ωB97M-V/SMD//B3LYP-D4 with 12 explicit outer waters and a learned potential's vibrations gives the aqueous conversion of [FeCl2(OH)(H2O)2]⁻ (trigonal bipyramidal, quintet) to [FeCl2(OH)(H2O)]⁻ (tetrahedral, quintet) (H₂O(l) used to balance the equation) (remark: not checked against measurements; unsure by about 10 kJ/mol) a ΔG°(25 °C) of 7.0 kJ/mol. LC-ωPBE-D3(BJ)/SMD//B3LYP-D4 with no outer waters predicts that the aqueous conversion of [Sr(C2HO4)(H2O)6]⁺ (dodecahedral, singlet, ligand bound by 2 carboxyl O, protonated at carboxyl O) to [Sr(C2HO4)(H2O)7]⁺ (dodecahedral, singlet, ligand bound by 1 carboxyl O, protonated at carboxyl O) (balanced by liquid water; ligand, in any protonation state: oxalate) (remark: not checked against measurements) has a ΔG°(25 °C) of 20.7 kJ/mol. LC-ωPBE-D3(BJ)/SMD//B3LYP-D4 with no outer waters gives the aqueous conversion of [Ta(C6H4O2)2(OH)(H2O)2] (pentagonal bipyramidal, singlet, ligand bound by 4 phenolic O) to [Ta(C6H4O2)(C6H5O2)(OH)2(H2O)] (octahedral, singlet, ligand bound by 3 phenolic O, protonated at phenolic O) (balanced by liquid water; ligand, in any protonation state: catecholate) (remark: not checked against measurements) a ΔG°(25 °C) of -6.8 kJ/mol. PBE0-D3(BJ)/SMD//B3LYP-D4 with no outer waters gives the aqueous conversion of [CrF3(H2O)2]⁻ (square pyramidal, quintet) to [CrF3(H2O)]⁻ (square planar, quintet) (H₂O(l) used to balance the equation) (remark: not checked against measurements) a ΔG°(25 °C) of -9.2 kJ/mol. r2SCAN-D4/SMD//B3LYP-D4 with no outer waters predicts that the aqueous conversion of [Hg(C3H4N2)2(H2O)2]²⁺ (roughly seesaw, singlet, ligand bound by 2 ring N, protonated at ring N ×2) to [Hg(C3H4N2)2]²⁺ (linear, singlet, ligand bound by 2 ring N, protonated at ring N ×2) (balanced by liquid water; ligand, in any protonation state: imidazole) (remark: not checked against measurements) has a ΔG°(25 °C) of 1.2 kJ/mol. ωB97M-V/SMD//B3LYP-D4 with no outer waters gives the aqueous conversion of [Hf(C6H4O2)2(OH)2]²⁻ (distorted octahedral, singlet, ligand bound by 4 phenolic O) to [Hf(C6H4O2)(C6H5O2)(OH)3]²⁻ (octahedral, singlet, ligand bound by 3 phenolic O, protonated at phenolic O) (balanced by liquid water; ligand, in any protonation state: catecholate) (remark: not checked against measurements) a ΔG°(25 °C) of 17.4 kJ/mol. PBE0-D3(BJ)/SMD//B3LYP-D4 with no outer waters predicts that the aqueous conversion of [Sr(C5H7O2)(OH)(H2O)5] (distorted dodecahedral, singlet, ligand bound by 2 carbonyl O) to [Sr(C5H7O2)(OH)(H2O)7] (capped square antiprismatic, singlet, ligand bound by 1 carbonyl O) (balanced by liquid water; ligand, in any protonation state: acetylacetonate) (remark: not checked against measurements) has a ΔG°(25 °C) of 17.4 kJ/mol. r2SCAN-D4/SMD//B3LYP-D4 with no outer waters predicts that the aqueous conversion of [Ca(C3H2O4)(OH)(H2O)5]⁻ (capped trigonal prismatic, singlet, ligand bound by 1 carboxyl O) to [Ca(C3H2O4)(OH)(H2O)4]⁻ (octahedral, singlet, ligand bound by 1 carboxyl O) (balanced by liquid water; ligand, in any protonation state: malonate) (remark: not checked against measurements) has a ΔG°(25 °C) of -0.7 kJ/mol. PBE0-D3(BJ)/SMD//B3LYP-D4 with no outer waters predicts that the aqueous conversion of [Cr(C2H4NO2)2(H2O)2]⁺ (octahedral, quartet, ligand bound by 2 amine N and 2 carboxyl O) to [Cr(C2H4NO2)(C2H5NO2)(OH)(H2O)2]⁺ (octahedral, quartet, ligand bound by 1 amine N and 2 carboxyl O, protonated at amine N) (balanced by liquid water; ligand, in any protonation state: glycinate) (remark: not checked against measurements) has a ΔG°(25 °C) of 28.2 kJ/mol. PBE0-D3(BJ)/SMD//B3LYP-D4 with no outer waters predicts that the aqueous conversion of [RuO2(C4H4O6)(H2O)] (trigonal bipyramidal, triplet, ligand bound by 1 alcohol O and 1 carboxyl O, protonated at alcohol O and carboxyl O) to [RuO(C4H5O6)(OH)3] (square pyramidal, singlet, ligand bound by 1 alcohol O, protonated at alcohol O and carboxyl O ×2) (balanced by liquid water; ligand, in any protonation state: L-tartrate) (remark: not checked against measurements) has a ΔG°(25 °C) of 19.6 kJ/mol. r2SCAN-D4/SMD//B3LYP-D4 with no outer waters gives the aqueous conversion of [Cr(NH3)(H2O)5]²⁺ (octahedral, quintet) to [Cr(NH3)(H2O)3]²⁺ (square planar, quintet) (H₂O(l) used to balance the equation) (remark: not checked against measurements) a ΔG°(25 °C) of 11.8 kJ/mol. ωB97M-V/SMD//B3LYP-D4 with no outer waters gives the aqueous conversion of [Ca(C2H7O7P2)(H2O)5]⁺ (distorted pentagonal bipyramidal, singlet, ligand bound by 2 phosphoryl O, protonated at alcohol O and phosphoryl O ×3) to [Ca(C2H7O7P2)(H2O)6]⁺ (capped trigonal prismatic, singlet, ligand bound by 1 phosphoryl O, protonated at alcohol O and phosphoryl O ×3) (balanced by liquid water; ligand, in any protonation state: 1-hydroxyethane-1,1-diphosphonate) (remark: not checked against measurements) a ΔG°(25 °C) of 13.7 kJ/mol. r2SCAN-D4/SMD//B3LYP-D4 with no outer waters predicts that the aqueous conversion of [Ce(C5H7O2)(OH)(H2O)6]²⁺ (tricapped trigonal prismatic, singlet, ligand bound by 2 carbonyl O) to [Ce(C5H7O2)(OH)(H2O)4]²⁺ (capped trigonal prismatic, singlet, ligand bound by 2 carbonyl O) (balanced by liquid water; ligand, in any protonation state: acetylacetonate) (remark: not checked against measurements) has a ΔG°(25 °C) of 0.8 kJ/mol. PBE0-D3(BJ)/SMD//B3LYP-D4 with no outer waters predicts that the aqueous conversion of [TiO(C3H3O4)(H2O)3]⁺ (distorted octahedral, singlet, ligand bound by 2 carboxyl O, protonated at carboxyl O) to [Ti(C3H3O4)(OH)2(H2O)3]⁺ (octahedral, singlet, ligand bound by 1 carboxyl O, protonated at carboxyl O) (balanced by liquid water; ligand, in any protonation state: malonate) (remark: not checked against measurements) has a ΔG°(25 °C) of 0.4 kJ/mol. r2SCAN-D4/SMD//B3LYP-D4 with no outer waters predicts that the aqueous conversion of [Hg(NH2OH)(OH)(H2O)2]⁺ (distorted seesaw, singlet, ligand bound by 1 amine N, protonated at O on N) to [Hg(NH2OH)(OH)]⁺ (linear, singlet, ligand bound by 1 amine N, protonated at O on N) (balanced by liquid water; ligand, in any protonation state: hydroxylamine) (remark: not checked against measurements) has a ΔG°(25 °C) of -3.4 kJ/mol. ωB97M-V/SMD//B3LYP-D4 with no outer waters predicts that the aqueous conversion of [Cr(C10H12N2O8)]⁻ (distorted octahedral, quartet, ligand bound by 2 amine N and 4 carboxyl O) to [Cr(C10H12N2O8)(H2O)]⁻ (octahedral, quartet, ligand bound by 2 amine N and 3 carboxyl O) (balanced by liquid water; ligand, in any protonation state: ethylenediaminetetraacetate) (remark: not checked against measurements) has a ΔG°(25 °C) of 25.4 kJ/mol. LC-ωPBE-D3(BJ)/SMD//B3LYP-D4 with no outer waters predicts that the aqueous conversion of [RuO(C2O4)(H2O)3] (octahedral, triplet, ligand bound by 2 carboxyl O) to [Ru(C2O4)(OH)2(H2O)2] (octahedral, singlet, ligand bound by 2 carboxyl O) (balanced by liquid water; ligand, in any protonation state: oxalate) (remark: not checked against measurements) has a ΔG°(25 °C) of 32.9 kJ/mol. r2SCAN-D4/SMD//B3LYP-D4 with no outer waters gives the aqueous conversion of [Ce(C4H4O6)(OH)(H2O)5] (distorted pentagonal bipyramidal, doublet, ligand bound by 1 carboxyl O, protonated at alcohol O ×2) to [Ce(C4H4O6)(OH)(H2O)4] (dodecahedral, doublet, ligand bound by 1 alcohol OH and 2 carboxyl O, protonated at alcohol O and coordinated alcohol O) (balanced by liquid water; ligand, in any protonation state: L-tartrate) (remark: not checked against measurements; Ce's f orbital was held fixed, which can move it by several kJ/mol) a ΔG°(25 °C) of 4.4 kJ/mol. ωB97M-V/SMD//B3LYP-D4 with no outer waters gives the aqueous conversion of [Ag(C2H8N2)(OH)] (distorted T-shaped, singlet, ligand bound by 2 amine N) to [Ag(C2H8N2)(OH)] (linear, singlet, ligand bound by 1 amine N) (ligand, in any protonation state: ethylenediamine) (remark: not checked against measurements) a ΔG°(25 °C) of -2.5 kJ/mol. PBE0-D3(BJ)/SMD//B3LYP-D4 with no outer waters predicts that the aqueous conversion of [Ce(C2H5O7P2)(H2O)6] (dodecahedral, doublet, ligand bound by 2 phosphoryl O, protonated at alcohol O and phosphoryl O) to [Ce(C2H5O7P2)(H2O)5] (capped trigonal prismatic, doublet, ligand bound by 2 phosphoryl O, protonated at alcohol O and phosphoryl O) (balanced by liquid water; ligand, in any protonation state: 1-hydroxyethane-1,1-diphosphonate) (remark: not checked against measurements) has a ΔG°(25 °C) of -2.5 kJ/mol. r2SCAN-D4/SMD//B3LYP-D4 with no outer waters predicts that the aqueous conversion of [Cr(C6H4O2)(OH)(H2O)3] (octahedral, quartet, ligand bound by 2 phenolic O) to [Cr(C6H5O2)(OH)2(H2O)3] (octahedral, quartet, ligand bound by 1 phenolic O, protonated at phenolic O) (balanced by liquid water; ligand, in any protonation state: catecholate) (remark: not checked against measurements) has a ΔG°(25 °C) of 25.6 kJ/mol. ωB97M-V/SMD//B3LYP-D4 with no outer waters predicts that the aqueous conversion of [GeF2(H2O)] (trigonal pyramidal, singlet) to [GeF2(H2O)2] (seesaw, singlet) (H₂O(l) used to balance the equation) (remark: not checked against measurements) has a ΔG°(25 °C) of 14.3 kJ/mol. ωB97M-V/SMD//B3LYP-D4 with no outer waters gives the aqueous conversion of [ReO3(C2HO4)(H2O)2] (distorted octahedral, singlet, ligand bound by 1 carboxyl O, protonated at carboxyl O) to [ReO3(C2HO4)(H2O)] (octahedral, singlet, ligand bound by 2 carboxyl O, protonated at carboxyl O) (balanced by liquid water; ligand, in any protonation state: oxalate) (remark: not checked against measurements) a ΔG°(25 °C) of -15.3 kJ/mol. r2SCAN-D4/SMD//B3LYP-D4 with no outer waters predicts that the aqueous conversion of [La(C2H4NO2)2(H2O)5]⁺ (capped square antiprismatic, singlet, ligand bound by 2 amine N and 2 carboxyl O) to [La(C2H4NO2)2(H2O)6]⁺ (capped square antiprismatic, singlet, ligand bound by 1 amine N and 2 carboxyl O) (balanced by liquid water; ligand, in any protonation state: glycinate) (remark: not checked against measurements) has a ΔG°(25 °C) of 8.1 kJ/mol. LC-ωPBE-D3(BJ)/SMD//B3LYP-D4 with no outer waters predicts that the aqueous conversion of [Ce(C4H4O6)(OH)(H2O)4]⁺ (dodecahedral, singlet, ligand bound by 1 alcohol OH and 2 carboxyl O, protonated at alcohol O and coordinated alcohol O) to [Ce(C4H4O6)(OH)(H2O)4]⁺ (pentagonal bipyramidal, singlet, ligand bound by 1 alcohol O and 1 carboxyl O, protonated at alcohol O and carboxyl O) (ligand, in any protonation state: L-tartrate) (remark: not checked against measurements) has a ΔG°(25 °C) of 1.6 kJ/mol. r2SCAN-D4/SMD//B3LYP-D4 with no outer waters predicts that the aqueous conversion of [Ce(H2NSO3)(H2O)8]²⁺ (tricapped trigonal prismatic, doublet, ligand bound by 1 sulfuryl O) to [Ce(H2NSO3)(H2O)7]²⁺ (tricapped trigonal prismatic, doublet, ligand bound by 1 amide N and 1 sulfuryl O) (balanced by liquid water; ligand, in any protonation state: sulfamate) (remark: not checked against measurements; Ce's f orbital was held fixed, which can move it by several kJ/mol) has a ΔG°(25 °C) of 9.2 kJ/mol. PBE0-D3(BJ)/SMD//B3LYP-D4 with no outer waters gives the aqueous conversion of [Hf(C5H7NO4)(OH)2(H2O)2] (distorted pentagonal bipyramidal, singlet, ligand bound by 1 amine N and 2 carboxyl O) to [Hf(C5H8NO4)(OH)3(H2O)] (octahedral, singlet, ligand bound by 2 carboxyl O, protonated at amine N) (balanced by liquid water; ligand, in any protonation state: L-glutamate) (remark: not checked against measurements) a ΔG°(25 °C) of 2.1 kJ/mol. PBE0-D3(BJ)/SMD//B3LYP-D4 with no outer waters gives the aqueous conversion of [HfCl3(H2O)4]⁺ (pentagonal bipyramidal, singlet) to [HfCl3(H2O)5]⁺ (dodecahedral, singlet) (H₂O(l) used to balance the equation) (remark: not checked against measurements) a ΔG°(25 °C) of 21.1 kJ/mol. LC-ωPBE-D3(BJ)/SMD//B3LYP-D4 with no outer waters gives the aqueous conversion of [CdBr(H2O)5]⁺ (distorted octahedral, singlet) to [CdBr(H2O)3]⁺ (tetrahedral, singlet) (H₂O(l) used to balance the equation) (remark: not checked against measurements) a ΔG°(25 °C) of 6.1 kJ/mol. r2SCAN-D4/SMD//B3LYP-D4 with no outer waters predicts that the aqueous conversion of [WO2(C2H2O3)(OH)2]²⁻ (distorted octahedral, singlet, ligand bound by 1 alcohol O and 1 carboxyl O) to [WO3(C2H2O3)]²⁻ (trigonal bipyramidal, singlet, ligand bound by 1 alcohol O and 1 carboxyl O) (balanced by liquid water; ligand, in any protonation state: glycolate) (remark: not checked against measurements) has a ΔG°(25 °C) of -10.7 kJ/mol. ωB97M-V/SMD//B3LYP-D4 with no outer waters gives the aqueous conversion of [Zr(C4H4O5)(OH)2(H2O)2] (distorted pentagonal bipyramidal, singlet, ligand bound by 1 alcohol OH and 2 carboxyl O, protonated at coordinated alcohol O) to [Zr(C4H5O5)(OH)3(H2O)] (octahedral, singlet, ligand bound by 1 alcohol OH and 1 carboxyl O, protonated at carboxyl O and coordinated alcohol O) (balanced by liquid water; ligand, in any protonation state: L-malate) (remark: not checked against measurements) a ΔG°(25 °C) of 8.8 kJ/mol. ωB97M-V/SMD//B3LYP-D4 with no outer waters gives the aqueous conversion of [Ba(NO3)(H2O)8]⁺ (capped square antiprismatic, singlet, ligand bound by 1 O) to [Ba(NO3)(H2O)7]⁺ (capped square antiprismatic, singlet, ligand bound by 2 O) (balanced by liquid water; ligand, in any protonation state: nitrate) (remark: not checked against measurements) a ΔG°(25 °C) of -14.0 kJ/mol.